First-principles data

r²SCAN+rVV10 gives the reaction Si-CH3 + H2 → Si-H + CH4 of one molecule with one Si-CH3 bond in amorphous Si₃₆N₂₂C₂₈H₅₄ (SiCN:H, [H] = 39 at.%) (at one 1.85 Å bond picked for a low product, with the attacked Si bonded to 2 N and 2 C, and the leaving C to 3 H and 1 Si at angles of 108°, 110° and 114° to the bond, at the transition state) (remark: the glass is a bond-switching model; other bonds change too) an atoms-in-molecules (AIM) charge on the Si undergoing attack of 2.99 e, a Bader charge q(C) of the leaving atom of -0.45 e, a Bader charge on the attacking H atom of the molecule of -0.50 e and a transferred-H Bader charge of 0.11 e. rev-vdW-DF2//r²SCAN+rVV10 predicts that the reaction O-H* + Ru(EtCp)2 → O-Ru(EtCp)* + EtCpH (first ligand exchange) on hydroxyl-terminated α-Al₂O₃(0001), 15.3 bridging OH per nm² (1.37 nm² surface cell) (remark: r2SCAN+rVV10 missed its lab check on barriers) has an activation energy with respect to the adsorbed reactant of 3.50 eV, a TS energy vs. separated reactants of 2.61 eV and a backward barrier from the adsorbed products of 0.51 eV. transition-state theory on optB88-vdW//r²SCAN+rVV10 predicts that bis(cyclopentadienyl)cobalt adsorbed on a full inhibitor layer of (dimethylamino)trimethylsilane (bound by SiMe3(NMe2) + H* → SiC3H9* + C2H7N; 2.8 per nm²) on a-SiO₂ with an OH site density of 4.1 sites/nm² (1.45 nm² supercell) (remark: not checked against measurements; one patch of a glass that a learned potential made; the slab has a lower form; with estimated vibrations) has an activation energy for molecular desorption from the Arrhenius equation at 250 °C of 0.60 eV, a base-10 logarithm of the rate constant for desorption of the intact molecule in s⁻¹ at 150 °C of 9.0, a base-10 logarithm of the rate constant for desorption of the intact molecule in s⁻¹ at 250 °C of 10.4 and a base-10 logarithm of the rate constant for desorption of the intact molecule in s⁻¹ at 350 °C of 11.3. RPBE//r²SCAN+rVV10 gives a full inhibitor layer of bis(dimethylamino)dimethylsilane (bound by SiMe2(NMe2)2 → SiC4H12N* + C2H6N*) on bare C54-TiSi2(001) (1.57 nm² cell, 1.3 molecules per nm²) (remark: r2SCAN+rVV10 missed its lab check on layers' densities and losses; the slab has a lower form) a mean per-molecule reaction energy (ΔE) of -0.10 eV and a reaction energy for refilling the vacancy left by the most weakly bound molecule of 0.19 eV. r²SCAN+rVV10 gives the ligand transfer F* + Hacac → acac* + HF, which hands acac to a top Ga atom (originally bonded to 3 F and 2 O) on fluorine-passivated β-Ga₂O₃(010) with 11.6 fluorine atoms per nm² (1.37 nm² surface cell) (remark: the saddle may be that of another motion; the surface is metastable, as it has a lower form) a QTAIM charge of the reacting Ga atom in the transition state of 2.12 e, a QTAIM charge of the reacting F atom in the transition state of -0.74 e, a QTAIM charge of the reacting H atom in the transition state of 0.76 e and a QTAIM charge of the reacting O atom in the transition state of -1.25 e. HSE06 predicts that an O vacancy defect near the interface of an amorphous Al₂O₃ film with a β-Ga₂O₃(2̄01) substrate (6.0 Å into the β-Ga2O3 from interface 2, at a site bonded to 4 Ga) (remark: one site in one model; this method missed its lab check; includes rebonding) has a configuration coordinate displacement ΔQ for the +2/0 transition of 14.4 amu^½ Å. transition-state theory on rev-vdW-DF2//r²SCAN+rVV10 (no better than guessing on published processes) gives the initial uptake of bis(ethylcyclopentadienyl)ruthenium after the inhibitor 3-hexyne (100 Pa; a full layer wherever it stays) on bare Ru(0001) versus methylated amorphous SiO₂ (a model of SiOCH), with 2.8 Si-CH₃ and 1.4 OH per nm² (under 10 Pa of precursor) (remark: this method missed its lab check on sticking probabilities; first steps on ideal surfaces, not a film's selectivity; one patch of a glass that a learned potential made; the slab may have a lower form; this approach missed its lab check on selectivity; uptake on Ru(0001) is rough; uptake on SiOCH may be too high) a log10 of the uptake rate ratio of Ru(0001) to SiOCH at 250 °C of 0.7 and a log10 of the uptake rate ratio of Ru(0001) to SiOCH at 350 °C of -0.2. transition-state theory on ωB97M-V//r²SCAN+rVV10 predicts that the etch step (*Si)3SiF + HF(g) + H2O(g) → (*Si)2SiF2 + *SiH + H2O(g) (HF breaking the Si-Si back bond, with H2O as the proton's relay) on Si(111) with a full layer of H, one on each top Si atom (1.15 nm² surface cell) (remark: r2SCAN+rVV10 missed its lab check on barriers; a lower path may exist; other bonds change too) has a log10 of the surface reaction rate constant in s⁻¹ at 25 °C, from the adsorbed state of -23.4, a log10 of the surface reaction rate constant in s⁻¹ at 250 °C, from the adsorbed state of -8.6 and a log10 of the surface reaction rate constant in s⁻¹ at 600 °C, from the adsorbed state of -0.7. r²SCAN gives an O atom (bonded to 2 In and 1 Ga; 3.43 Å from the defect) at interstitial H (charge -1; as a hydroxyl; nearest metals Zn at 2.5 Å, Ga at 2.6 Å, In at 2.8 Å, In at 2.9 Å and In at 3.0 Å) in amorphous In-Ga-Zn-O (In:Ga:Zn = 2:3:1) (remark: not checked against measurements; a learned potential made the glass; metals trap two of the electrons, and in HSE06 such forms are almost never as stable as charge +1; includes a lasting rearrangement of the glass; without the cell's charged background, about 0.2 eV higher per unit of positive charge; with the core hole its sign may differ) an initial-state chemical shift of the O 1s binding energy from its mean in the defect-free film of -0.43 eV and an initial-state ΔBE(O 1s) vs. the same atom without the defect of -0.27 eV. ωB97M-V//ωB97X-D3(BJ) predicts that gaseous H9Si5 (SMILES [SiH]1[SiH2][SiH2][SiH2][SiH2]1) (remark: not checked against measurements) has an adiabatic EA of 2.47 eV. GGA-PBEsol gives diffusion of interstitial Fe in monoclinic indium gallium zinc oxide (InGaZnO₄) (P2/m) (with its cations ordered, path: the lowest for long-range travel along one line, charge +3) (remark: the supercell may bias an open shell's anisotropy; not checked against measurements) a rate of change of the diffusion barrier with equibiaxial tensile strain in the (001) plane of -38 meV/% and a change in migration barrier per unit tensile strain, uniaxial stress along [100] of -40 meV/%. scalar-relativistic r²SCAN gives an isolated system of one neutral tin atom and one neutral platinum atom (CM-frame energies, classical scattering off the repulsive wall of the lowest electronic state found) (remark: not checked against measurements) a momentum-transfer cross section at 100 eV of 5.66 Å², a momentum-transfer cross section at 300 eV of 3.75 Å², a momentum-transfer cross section at 1000 eV of 2.17 Å² and a momentum-transfer cross section at 3000 eV of 1.22 Å². optB88-vdW//rev-vdW-DF2 predicts that the reaction Ni(Cp)* + H* → Ni* + CpH* on Ni/Si-terminated NiSi(111) (remark: the same calculation in rev-vdW-DF2 missed its lab check; the saddle is only one stage's, and another may be higher; DFT didn't follow the whole path) has an E_a relative to separately adsorbed reactants of 1.60 eV. r²SCAN+rVV10 on r²SCAN geometries predicts that the recoil ejection of NH from the surface of β-Si3N4(0001) with 6.0 Cl and 6.0 NH per nm² (1.50 nm² cell, 0 K, initial velocity along the outward normal given to the whole NH unit, which is anchored by 2 N-Si bonds and whose N sits 1.88 Å below the top atom) (remark: not checked against measurements) has an energy cost of removing a neutral NH group with both fragment and surface held rigid of 7.53 eV. HSE06 predicts that one added water molecule (whole or as two hydroxyls) in amorphous Ga-Zn oxide (Ga:Zn = 1:5) (at a site beside a void where it rests at charge 0 as two hydroxyls, with O bonded to Zn at 2.01 Å, Zn at 2.05 Å, Zn at 2.09 Å, and O bonded to Ga at 1.94 Å, Zn at 2.07 Å, Zn at 2.12 Å, Fermi level at the conduction band minimum, against water vapour) (remark: a learned potential made the glass; not checked against measurements, and a related check on crystals missed; without dispersion; one site in one model; includes a lasting rearrangement of the glass) has a defect formation energy E^f[X^q] for q = 0 of -1.07 eV. LAK on r²SCAN geometries gives an H atom (neighbours In at 1.84 Å (which has 4 O), In at 1.89 Å (5 O); nearest O at 2.56 and 2.75 Å) at an O vacancy holding one H (charge -1; as H on metal; the missing O was bonded to 2 In, 1 Ga and 1 Zn; nearest metals In at 1.8 Å, In at 1.9 Å, In at 2.7 Å, In at 3.3 Å and Ga at 3.6 Å) in amorphous In-Ga-Zn oxide (In:Ga:Zn = 5:1:3) (remark: such values missed their lab check, which had only other elements; a learned potential made the glass; it may ionize in a larger cell; metals trap two of the electrons, and in HSE06 such forms are almost never as stable as charge +1) a ²H quadrupole coupling constant C_Q of 0.079 MHz and an EFG asymmetry parameter η of 0.09. LAK on r²SCAN geometries gives an H atom (neighbours Ga at 1.70 Å (which has 3 O), Zn at 1.70 Å (3 O); nearest O at 2.61 and 2.76 Å) at an O vacancy holding one H (charge 0; as H on metal; the missing O was bonded to 2 Ga and 2 Zn; nearest metals Zn at 1.9 Å, Ga at 2.1 Å, Ga at 2.1 Å, Zn at 2.3 Å and Zn at 3.2 Å) in a-GaZnO (Ga:Zn = 1:1) (remark: a learned potential made the glass; this form is never the stable one in HSE06) an integrated s spin density within the atom's PAW sphere of 0.007 electrons. PBE0-D3(BJ)//ωB97X-D3(BJ) predicts that dissociative electron ionisation of isolated CF₂CFCF₂ (products: C₂F₃, CF₂⁺, 2 e⁻) (parent molecule: pentafluoroallyl radical) (remark: not checked against measurements) has a reaction threshold energy from thermochemistry at 0 K of 14.69 eV. PBEsol on r²SCAN geometries predicts that the recoil ejection of Ge from the surface of bare Si0.5Ge0.5(100), with buckled dimers (p(2×2)) (kick along the outward normal to the Ge atom, which has 1 Ge-Ge and 2 Ge-Si bonds to the surface and lies 0.01 Å below the highest atom, 1.22 nm² cell at 0 K) (remark: not checked against measurements) has a frozen-geometry removal energy E_rem of neutral Ge of 5.75 eV. a collision-limit estimate on r²SCAN-D4//PBE0-D3(BJ) predicts that the gas-phase reaction Si(NMe2)3(dmp) → Si(NMe2)3 + dmp (dmp: 3-dimethylaminopropyl) (remark: not checked against measurements) has a common logarithm of an upper bound on the high-pressure-limit rate constant in s⁻¹ at 200 °C of -15.1, a common logarithm of an upper bound on the high-pressure-limit rate constant in s⁻¹ at 300 °C of -8.6 and a common logarithm of an upper bound on the high-pressure-limit rate constant in s⁻¹ at 400 °C of -4.1. ωB97M-V/SMD//B3LYP-D4 predicts that the first transition state in the aqueous cleavage of the Si-O bond of Si(OH)F2-OSiH3 (a cluster model of SiO2) by HF with HCl (3 further explicit waters, etchant at 1 mol/L, its parts already together, associative path; at this point: Si-F forms and H transfer) has a Wiberg bond order (WBO) of the silicon–oxygen bond to the leaving group of 0.77, an IAO atomic charge at the Si centre of 2.04 e, an IAO partial charge of the leaving oxygen atom of -1.01 e and a Wiberg bond order (WBO) of the forming silicon–fluorine bond of 0.17. r²SCAN+rVV10 predicts that a lone P ad-atom on Mo(110) (remark: this method missed its lab check on barriers) has an E_d (hopping, easiest direction) of 0.866 eV. optB88-vdW//rev-vdW-DF2 predicts that the surface reaction AlH₂(N(CH₃)₃)(ads) → AlH₂(ads) + N(CH₃)₃(ads) on Cu(111) (remark: the same calculation in rev-vdW-DF2 missed its lab check) has an activation energy (E_a) relative to the adsorbed reactant state of 0.77 eV. B2GP-PLYP-D3(BJ)//ωB97X-D3(BJ) gives SiH₂=NH → SiH₂N + H (gas phase) (parent molecule: silanimine) (remark: not checked against measurements) a bond cleavage energy at 0 K of 4.65 eV.